Calculated properties

compound  symmetry  system  method  result
NbSeF2  Imma  -  r2SCAN+rVV10  heat of formation -2.36 eV atom⁻¹
Zn2MnHf  P21/m  NSP calculation  DFT (r2SCAN)  heat of formation -0.11 eV atom⁻¹
ScSb3S6  P21/m  -  r2SCAN+rVV10  calculated VBM–CBM gap 1.30 eV
ZrBa4N4  P-1  -  DFT (r2SCAN)  theoretical density 5.69 g/cm³; energy relative to competing phases 20 meV atom⁻¹; atomization energy per atom 4.68 eV atom⁻¹
MnRe  Pmc21  -  DFT (r2SCAN)  compression modulus 210 GPa
Y2MgCo5Ni4  R3m  -  DFT-PBEsol  theoretical density 7.55 g/cm³; energy relative to competing phases 32 meV atom⁻¹; D(EF) 1.01 per eV per atom
Al2Ag3La3  Cmcm  -  DFT (r2SCAN)  theoretical density 6.48 g/cm³; energy relative to competing phases 45 meV atom⁻¹; atomization energy per atom 3.80 eV atom⁻¹; D(EF) 0.87 per eV per atom
AlSi3N5  Pm  no spin  DFT (r2SCAN)  theoretical density 3.20 g/cm³; atomization energy per atom 5.90 eV atom⁻¹
ZnBi2O6(201) surface  P42/mnm  -  DFT (r2SCAN)  electron work function 5.65 eV
Hf2Gd2O7  Fd-3m  -  DFT (r2SCAN)  atomic volume 13.3 A^3/atom
MnNb3P4  P-6m2  -  r2SCAN+rVV10  heat of formation -0.98 eV atom⁻¹
Pt3S2  R32  -  r2SCAN+rVV10  theoretical density 12.78 g/cm³; energy relative to competing phases 379 meV atom⁻¹; atomization energy per atom 4.94 eV atom⁻¹; D(EF) 0.38 per eV per atom
CuMn4Ge(001) surface  P4/mmm  -  DFT (r2SCAN)  electron work function 4.94 eV
V11NiO18  P1  -  hybrid DFT (HSE06)  calculated VBM–CBM gap 1.84 eV
CrSrO2  Cmcm  -  DFT (r2SCAN)  heat of formation -2.49 eV atom⁻¹
ZnMg3S4  P-43m  -  DFT (r2SCAN)  magnetic moment per atom 0.00 Bohr magnetons per atom
SrLaIn4  Imm2  -  DFT (r2SCAN)  theoretical density 6.52 g/cm³; energy relative to competing phases 40 meV atom⁻¹; atomization energy per atom 3.16 eV atom⁻¹; D(EF) 0.53 per eV per atom
AgHFNO3  P212121  -  derived from DFT (r2SCAN)  r²SCAN bandgap before the G₀W₀ correction 2.40 eV
CsFeMoO5  P3121  -  DFT (r2SCAN)  atomic volume 21.2 A^3/atom
BaSO4  Pnma  (101) surface  DFT (r2SCAN)  E_surf 0.53 J/m^2
FeGa  P4/mmm  (110) surface  DFT (r2SCAN)  E_surf 1.11 J/m^2
ZrOSe  P213  -  r2SCAN+rVV10  heat of formation -2.67 eV atom⁻¹
Sr3MnO5  P4/nmm  -  r2SCAN+U  max. atomic moment 2.53 μB; volume magnetization μ0M 0.00 T; lowest energy among non-FM spin configurations, referenced to FM -64 meV per magnetic atom
Mg2PtTe  R-3m  -  DFT (r2SCAN)  shear modulus of elasticity 19 GPa; Young's modulus 53 GPa